Within r2SCAN, tetragonal SrCaMg (I4mm) is found to have a heat of formation of -0.03 eV atom⁻¹.
Within r2SCAN, tetragonal ZrRhAu<sub>2</sub> (I4/mmm) is found to have a heat of formation of -0.63 eV atom⁻¹.
Within r2SCAN, monoclinic Mn<sub>3</sub>Zn<sub>7</sub> (C2/m) is found to have a heat of formation of -0.08 eV atom⁻¹.
Sc5CoRu4 (P4/mmm) was studied in r2SCAN, where its heat of formation equals -0.51 eV atom⁻¹.
orthorhombic Pd<sub>8</sub>Sn<sub>2</sub>S (Immm) was studied in r2SCAN, where its heat of formation equals -0.40 eV atom⁻¹.
Within r2SCAN, monoclinic Ba<sub>8</sub>Pt<sub>4</sub>Au (Cm) is found to have a heat of formation of -0.69 eV atom⁻¹.
orthorhombic MnRhZn<sub>4</sub> (Immm) was studied in r2SCAN, where its heat of formation equals -0.28 eV atom⁻¹.
trigonal MgTiPt (P-3m1) was studied in r2SCAN, where its heat of formation equals -0.75 eV atom⁻¹.
Within r2SCAN, orthorhombic EuFe<sub>2</sub>AsN (Cmcm) is found to have a heat of formation of -0.72 eV atom⁻¹.
Within r2SCAN, rhombohedral Fe<sub>12</sub>GaSi<sub>3</sub> (R-3m) is found to have a heat of formation of -0.16 eV atom⁻¹.
Within r2SCAN, tetragonal TiTa<sub>4</sub>W<sub>5</sub> (P4/mmm) is found to have a heat of formation of -0.05 eV atom⁻¹.
orthorhombic CuPtO<sub>3</sub> (Cmmm) was studied in r2SCAN, where its heat of formation equals -0.68 eV atom⁻¹.
Within r2SCAN, tetragonal Sc<sub>5</sub>SnSi<sub>2</sub> (I4/mcm) is found to have a heat of formation of -0.76 eV atom⁻¹.
orthorhombic BiRh<sub>2</sub>O<sub>5</sub> (Pnma) was studied in r2SCAN, where its heat of formation equals -1.07 eV atom⁻¹.
Within r²SCAN+rVV10, monoclinic La<sub>6</sub>AlSe<sub>5</sub> (C2/m) is found to have a heat of formation of -1.94 eV atom⁻¹.
Ba9Bi3N2 (P-3m1) was studied in r²SCAN+rVV10, where its heat of formation equals -0.94 eV atom⁻¹.
Within r2SCAN, monoclinic Ba<sub>5</sub>Ag<sub>5</sub>Zn<sub>2</sub> (C2/m) is found to have a heat of formation of -0.22 eV atom⁻¹.
Sr2Pt4Zn3In (P-4m2) was studied in r2SCAN, where its heat of formation equals -0.76 eV atom⁻¹.
tetragonal Li<sub>2</sub>BaU<sub>2</sub>S<sub>7</sub> (I4/mmm) was studied in r2SCAN, where its heat of formation equals -1.73 eV atom⁻¹.
trigonal RbSrIrCl<sub>6</sub> (P312) was studied in r²SCAN+rVV10, where its heat of formation equals -1.76 eV atom⁻¹.
Within r2SCAN, orthorhombic MgHf<sub>5</sub>Ru<sub>6</sub> (Immm) is found to have a heat of formation of -0.75 eV atom⁻¹.
Within r2SCAN, tetragonal Ti<sub>8</sub>Rh<sub>3</sub>Pd (P4/mmm) is found to have a heat of formation of -0.61 eV atom⁻¹.
Within r2SCAN, Y3CuAg (Cmcm) is found to have a heat of formation of -0.19 eV atom⁻¹.
Within r2SCAN, orthorhombic ordered Ag<sub>2</sub>Se<sub>0.5</sub>S<sub>0.5</sub> (Imma) is found to have a heat of formation of -0.08 eV atom⁻¹.
orthorhombic CeNi<sub>5</sub>Si<sub>2</sub> (Immm) was studied in r2SCAN, where its heat of formation equals -0.54 eV atom⁻¹.
monoclinic Zr<sub>4</sub>Co<sub>3</sub>Ge (Pm) was studied in r2SCAN, where its heat of formation equals -0.36 eV atom⁻¹.
Within r2SCAN, hcp Cu (P63/mmc) is found to have a heat of formation of 0.01 eV atom⁻¹.
Within r2SCAN, monoclinic Ca<sub>2</sub>Pd<sub>2</sub>P (C2/c) is found to have a heat of formation of -0.89 eV atom⁻¹.
Within r2SCAN, tetragonal Ti<sub>3</sub>PdN (I4/mcm) is found to have a heat of formation of -1.12 eV atom⁻¹.
Ti2Cr4Zn3C3 (C2/c) was studied in r2SCAN, where its heat of formation equals -0.29 eV atom⁻¹.
orthorhombic BaSnBi (Immm) was studied in r²SCAN+rVV10, where its heat of formation equals -0.69 eV atom⁻¹.
rhombohedral NbNi<sub>4</sub>Al<sub>3</sub> (R-3m) was studied in r2SCAN, where its heat of formation equals -0.52 eV atom⁻¹.